Q: What does HSE06-D3(BJ)//r²SCAN+rVV10 give for MoOCl4 adsorbed on a full inhibitor layer of ethanol (bound by EtOH + OH* → C2H5O* + H2O; 3.4 per nm²), less one molecule per cell, on amorphous SiO<sub>2</sub> with 4.1×10¹⁴ OH/cm² (simulation cell cross-section 1.45 nm²) (remark: not checked against measurements; one patch of a glass that a learned potential made; the slab has a lower form)?
A: The ΔE<sub>ads</sub> for the molecularly adsorbed state (negative = stable) is -1.05 eV.

Task: estimate the r²SCAN result for InP (F-43m) (in shear on (110) along [1-10], other stresses relaxed).
Answer: true shear stress at a shear strain of 21% 3.95 GPa, true shear stress at a shear strain of 24.5% 4.40 GPa, true shear stress at a shear strain of 28% 4.81 GPa, true shear stress at a shear strain of 31.5% 5.18 GPa, true shear stress at a shear strain of 35% 5.51 GPa and true shear stress at a shear strain of 38.5% 5.71 GPa

Q: What does LDA give for charge-compensated La/Y co-doped polar orthorhombic HfO<sub>2</sub> (Pca2_1) with La on 6.25% and Y on 6.25% of cation sites and vacancies on 3.12% of O sites (zero external stress, random alloy modelled by one Hf<sub>28</sub>La<sub>2</sub>Y<sub>2</sub>O<sub>62</sub> SQS) (remark: not checked against measurements)?
A: The mean high-frequency relative permittivity is 5.04.

Q: What does rev-vdW-DF2//r²SCAN+rVV10 give for the removal of one surface atom as H2O(g) on HCl/wz-ZnO(10-10) adsorption system (8.9 molecules nm⁻², initially bare surface) (1.34 nm^2 surface supercell) (remark: not checked against measurements; a rebuilt layer, which a real surface needn't reach; an upper bound)?
A: The E<sub>rem</sub>, lowest value among the sites found, any ligands sourced from the surface is 1.45 eV.

Task: estimate the r²SCAN+rVV10 result for SiH3Me adsorbed on bare Cu(111) (1.14 intact molecules per nm²).
Answer: deformation energy of the substrate 0.06 eV, adsorbate contribution to the deformation energy 1.44 eV, interaction energy (E<sub>int</sub>) of the distorted fragments, adsorbate and surface -2.18 eV and dispersion component of the adsorption energy from the nonlocal correlation functional -0.33 eV

Task: estimate the B3LYP-D4/C-PCM result for the first intermediate in the aqueous cleavage of the Si-F bond of SiH2(SiH3)-F (a cluster model of silicon after a halogen's etch) by water (3 further explicit waters, in pure water, associative path; at this point: adduct).
Answer: length of the Si–F bond to the leaving group 1.695 angstrom, internuclear separation R(Si–O) of the new bond 2.249 angstrom and angle between the newly formed bond and the leaving-group bond 175 °

Q: What does ωB97M(2) with measured sublimation enthalpies give for the reaction Ru(Me-amd)2(CO)2(g) + SiH4(g) → Ru(s) + SiH3N(C(CH3)(NCH3))(CH3)(g) + CH3NHCHCH2(g) + CH2NH(g) + 2 CO(g) (Me-amd: N,N'-dimethylacetamidinate) (remark: the same calculation in ωB97M-V missed its lab check)?
A: The change in enthalpy on reaction, ΔH, at 298 K is 2.08 eV.

Q: What does r²SCAN+rVV10 give for the etch step *NH + HBr(g) → Br (on 1 Si) + *NH-H (HBr splitting its H-Br bond; once the site has reacted with 1 HBr) on clean β-Si<sub>3</sub>N<sub>4</sub>(0001) surface (supercell cross-section 1.50 nm²) (remark: the surface is metastable, as it has a lower form)?
A: The highest occupied level of the slab relative to the vacuum level before reaction is -6.16 eV, the lowest unoccupied level of the slab relative to the vacuum level before reaction is -3.37 eV and the transition-state shift in the cell's outward dipole moment, referenced to the surface before the step is 0.32 e Å.

Q: What does r²SCAN on PBEsol geometries give for W<sub>54</sub>Si<sub>36</sub>N<sub>10</sub> (amorphous) (prepared by the melt-quenching technique) (remark: a learned potential made the glass)?
A: The total DOS per atom at the Fermi energy is 0.44 states/(eV atom).

Q: What does a collision-limit estimate on PBE0-D3(BJ) give for the gas-phase reaction BCl → B + Cl (remark: not checked against measurements)?
A: The log₁₀ of the upper-bound high-pressure-limit rate coefficient in s⁻¹ at 200 °C is -40.7, the log₁₀ of the upper-bound high-pressure-limit rate coefficient in s⁻¹ at 300 °C is -30.9 and the log₁₀ of the upper-bound high-pressure-limit rate coefficient in s⁻¹ at 400 °C is -24.0.

Q: What does scalar-relativistic LDA give for an isolated pair of neutral Br and Ru atoms (lowest electronic state found, relative to the separate atoms) (remark: not checked against measurements)?
A: The E<sub>int</sub> at R = 0.7 Å is 725.4 eV, the E<sub>int</sub> at R = 0.8 Å is 448.6 eV, the E<sub>int</sub> at R = 0.9 Å is 281.5 eV, the E<sub>int</sub> at R = 1 Å is 175.5 eV, the E<sub>int</sub> at R = 1.1 Å is 108.4 eV and the E<sub>int</sub> at R = 1.2 Å is 66.92 eV.

Q: What does ωB97M-V//ωB97X-D3(BJ) give for the vapor-phase abstraction reaction of Pt(CH<sub>3</sub>)<sub>2</sub>(CO)<sub>2</sub> with hydrogen atoms producing Pt(CH<sub>2</sub>)(CH<sub>3</sub>)(CO)<sub>2</sub> and H<sub>2</sub> (remark: this method missed its lab check on activation energies)?
A: The activation enthalpy ΔH‡ at 298 K for the doublet pathway from isolated reactants is 29.0 kJ/mol.

Task: estimate the r²SCAN result for O diffusion along the Σ9 (114)[1-10] symmetric tilt grain boundary in bcc Mo (remark: this method missed its lab check).
Answer: O_i migration barrier, [1-10] direction 0.89 eV and O_i migration barrier, [22-1] direction 2.39 eV

Task: estimate the DD-PBE0 on HSE06 geometries result for a vacancy of B in h-BN (P63/mmc) (at the measured lattice, charge -2, spin 1/2, about Cs symmetry, nucleus: N with 3 B at 1.43 to 1.61 Å, part of the defect, 2.97 Å from the atom with the most spin).
Answer: a<sub>iso</sub>(¹⁴N) -0.99 MHz, ¹⁴N anisotropic hyperfine constant b (A∥ = a + 2b) -0.12 MHz, C<sub>Q</sub>(¹⁴N) -3.00 MHz and spin density integrated over the atom's Voronoi cell -0.001 electrons

Q: What does r²SCAN+rVV10 give for a stack of α-In2Se3 (fourfold side down), α-In2Se3 (fourfold side down) and α-In2Se3 (fourfold side up) (bottom to top) in AbBcA BaAcB AcBbA stacking (stacking written from the bottom layer up, anion sites capitalized) (remark: not checked against measurements; rough, as the gap is nearly or fully closed)?
A: The CBM weight on layer 2 from the bottom is 8 % and the CBM weight on layer 3 from the bottom is 1 %.

Task: estimate the PBE0-D3(BJ)//ωB97X-D3(BJ) result for F atom loss from gaseous SiF<sub>2</sub>BrI to form SiFBrI (remark: not checked against measurements).
Answer: BDE(0 K) 6.25 eV

Q: What does HSE06-D3(BJ)//r²SCAN+rVV10 give for RuO4 adsorbed on clean a-HfO<sub>2</sub> surface (simulation cell cross-section 1.19 nm²) (remark: not checked against measurements; one patch of a glass that a learned potential made)?
A: The ΔE<sub>ads</sub> for the molecularly adsorbed state (negative = stable) is -1.25 eV.

Task: estimate the LC-ωPBE-D3(BJ)/SMD//B3LYP-D4 result for the aqueous oxidation of the Si-H bond of Si(OSiH3)2(SiH3)-H (a cluster model of silicon's native oxide) by H2O2 (reactants plus 3 explicit H2O, etchant conc. 1 M, multistep oxidative route) (remark: this method missed its lab check; the change with temperature is unreliable).
Answer: log10 of the Eyring rate constant per bond (s⁻¹) at 80 °C and 1 M etchant -8.4

Q: What does r²SCAN-D4//ωB97X-D3(BJ) give for the reactant complex of the gas-phase protolysis Ir(acac)3 + HCl → Ir(acac)2Cl + Hacac (singlet; Hacac: acetylacetone (enol), acac: acetylacetonate) (remark: not checked against measurements)?
A: The enthalpy at 298 K with respect to the infinitely separated reactants is -35.5 kJ/mol.

Q: What does r²SCAN+rVV10 give for a T-phase (P4mm) PbTiO<sub>3</sub> (001) layer between two grounded Pt (001) contacts (17 cation planes thick, ending in TiO2, fcc Pt strained to fit the film, abrupt single-domain model, with Nb in place of all the outermost cations at its top interface, polarized away from the top interface) (remark: not checked against measurements)?
A: The polarization perpendicular to the film for the geometry of its central layers, taken at zero electric field is 94.3 μC/cm2, the displacement field D in the middle of the film is 94.7 μC/cm2, the out-of-plane strain at the film center relative to bulk with the same in-plane lattice parameters is 0.4 % and the bulk value of the average out-of-plane cation–anion polar shift is 0.41 angstrom.

Q: What does scalar-relativistic Hartree-Fock give for the Ga–In pair (neutral atoms, isolated) (energies in the center-of-mass system, collision at zero impact parameter, lowest state found) (remark: not checked against measurements)?
A: The r<sub>min</sub>(E = 1 eV) is 2.155 angstrom, the r<sub>min</sub>(E = 3 eV) is 1.950 angstrom, the r<sub>min</sub>(E = 10 eV) is 1.669 angstrom, the r<sub>min</sub>(E = 30 eV) is 1.397 angstrom, the r<sub>min</sub>(E = 100 eV) is 1.121 angstrom and the r<sub>min</sub>(E = 300 eV) is 0.886 angstrom.

Q: What does scalar-relativistic r²SCAN give for the Mg–Kr pair (neutral atoms, isolated) (lowest electronic state identified)?
A: The energy of the HOMO with the atoms 1.8 Å apart is -3.58 eV, the energy of the HOMO with the atoms 2 Å apart is -3.65 eV, the energy of the HOMO with the atoms 2.2 Å apart is -3.77 eV, the energy of the HOMO with the atoms 2.4 Å apart is -3.93 eV, the energy of the HOMO with the atoms 2.6 Å apart is -4.10 eV and the energy of the HOMO with the atoms 2.8 Å apart is -4.27 eV.

Q: What does CCSD(T)//ωB97X-D3(BJ) give for the gas-phase ion-pair formation e⁻ + dmbd → CH3C(CH2)C(CH2)2⁺ + H⁻ + e⁻ (parent molecule: 2,3-dimethyl-1,3-butadiene) (remark: not checked against measurements)?
A: The 0 K thermochemical threshold energy is 10.91 eV.

Task: estimate the r²SCAN + T-matrix and Boltzmann transport result for an As interstitial defect in elemental silicon-I (defects of charge +1 at 1 × 10²⁰ cm⁻³, no scattering by free electrons or holes) (remark: this method missed its lab check on dopants that give free carriers).
Answer: LTC at 300 K with the defect modelled as massless and altering only the interatomic force constants 71.7 W/mK